GGA-PBEsol run on Sn3GeTe3Se (R3m), -3% biaxial strain in the (0001) plane finished: calculated Eg = 0.00 eV
GGA-PBE run on AlO3Sc (#12), biaxial ε∥ = +0.8%, (001) plane finished: calculated Eg = 4.22 eV
GGA-PBE run on CuAu-ordered Ga2PAs (P-4m2) finished: calculated Eg = 0.81 eV [expt.: GaP0.5As0.5 (alloy, F-43m): band gap = 2.05 eV]
HSEsol run on grattarolaite (Fe3O7P) (#160), under biaxial strain of -2.25% in the (0001) plane, other dimensions fixed (remark: not the ground state) finished: calculated Eg = 3.12 eV
PBE+D3(BJ) run on Se2Sr (#139), at the lattice parameters of CaSe2 (remark: doubtful: the gap is so narrow that the bands may be crossed or inverted) finished: calculated Eg = 0.09 eV
HSE run on ClPSi (#46) finished: calculated Eg = 2.15 eV
HSE06@PBE run on Sn3GeO8 (C2/m), +2% biaxial strain in the (001) plane finished: calculated Eg = 2.43 eV
GGA-PBE run on O5SSn (#62), at the lattice parameters of TiSO5 (remark: doubtful) finished: calculated Eg = 1.07 eV
GGA-PBEsol run on B1 BrLi, pressure: 1.5 GPa finished: calculated Eg = 5.07 eV [expt.: BrLi (rock salt, Fm-3m) at ambient pressure: band gap = 7.6 eV (mostly low-temperature values)]
GGA-PBEsol run on ordered Hf0.25Ti0.25Zr0.5O2 (#111), [001] axis strained uniaxially by -3% finished: calculated Eg = 3.32 eV
PBE+D3(BJ) run on C7PbSi4 (#174), at the lattice parameters of GeSi4C7 finished: calculated Eg = 0.28 eV
MS2 run on ordered Sn0.5Ge0.5OSe (#65), at the lattice parameters of SnGeO2S2 finished: calculated Eg = 0.00 eV
GW (G0W0 from PBE) run on HfO4Sn (#65), at the lattice parameters of SnGeO4 finished: calculated Eg = 5.13 eV
LDA+SOC run on Hf (#72) finished: calculated Eg = 0.00 eV [expt.: Hf (phase not stated): band gap = 0 eV (a metal, no gap)]
PBE0@PBE run on Cs2O (#166), shear strain of +4.5% between the [0001] and [1-100] directions finished: calculated Eg = 2.50 eV [expt.: unstrained Cs2O (R-3m): band gap = 2.0 eV (approximate)]
GGA-PBE run on LaBiAl2O6 (R32), +0.75% biaxial strain in the (0001) plane finished: calculated Eg = 2.65 eV